Calculations on ScPt5Sb in P4/mmm with r2SCAN meta-GGA yield a ΔHf of -0.82 eV/atom.
With r2SCAN meta-GGA, we obtain for N1 P2 Zr6 in C2/m, monoclinic (remark: metallic, and in good metals electrons carry most of the heat) a bulk-to-shear modulus ratio of 1.84, a longitudinal wave velocity of 6.29 km/s, a transverse elastic wave velocity vt of 3.53 km/s, a vm of 3.93 km/s, a Debye temperature (ΘD) of 448 K and a κL,min of 1.1 W/m-K.
Calculations on Ba2 Bi2 Sn1 in Immm, orthorhombic with r2SCAN+rVV10 yield an elastic constant C44 of 12.8 GPa, an elastic constant C55 of 23.5 GPa and an elastic constant C66 of 29.1 GPa.
Calculations on Rb2RaU2O7 in I4/mmm with HSE06 hybrid DFT yield a theoretical smallest valence-to-conduction band separation at the same k-point of 3.78 eV.
Calculations on CaSi3 in I4/mmm with r2SCAN meta-GGA yield an interband part of Im ε(ω) at a photon energy of 3 eV of 19 and an interband part of Im ε(ω) at a photon energy of 5 eV of 7.9.
With r2SCAN meta-GGA, we obtain for Pd1 Rh2 Sn1 in P4/mmm, tetragonal a Bader volume averaged over Rh sites of 15.8 Å^3, a Bader volume averaged over Pd sites of 15.3 Å^3 and a Bader volume averaged over Sn sites of 14.5 Å^3.
Calculations on Cu3 Ni2 Zn4 in C2/m, monoclinic with r2SCAN meta-GGA yield a ρλ figure of merit along the worst transport axis of 12.7 ×10⁻¹⁶ Ω m².
With r2SCAN+rVV10, we obtain for As2 K6 Pd1 in R-3m, rhombohedral an energy separation between the two highest valence bands of 0.00 eV.
With r2SCAN meta-GGA, we obtain for Co4 Cu1 Ti1 in F-43m, cubic a modulus of elasticity in shear of 64.2 GPa, an elastic modulus of 172 GPa, a Poisson's ratio σ of 0.34, a ρ of 8.01 g/cm3, a bulk modulus B of 177 GPa and an elastic anisotropy (universal index) of 0.34.
With r2SCAN meta-GGA, we obtain for Cs2 F8 Hg3 in C2/m, monoclinic a theoretical smallest valence-to-conduction band separation at the same k-point of 2.70 eV and a theoretical fundamental gap including spin–orbit effects of 2.41 eV.
With r2SCAN meta-GGA, we obtain for Au2 Sn1 in Pnma, orthorhombic a Bader volume averaged over Au sites of 21.5 Å^3 and a Bader volume averaged over Sn sites of 19.4 Å^3.
With r2SCAN+rVV10 shifted to the HSE06 gap, we obtain for O2F in Cm a refractive index in the long-wavelength limit of 1.72, an ion-clamped dielectric constant of 2.96, a n(589 nm) of 1.78, a long-wavelength Δn of 0.877, a birefringence at 589 nm of 0.982 and an energy at which direct absorption first reaches 1 per micrometre of 4.32 eV.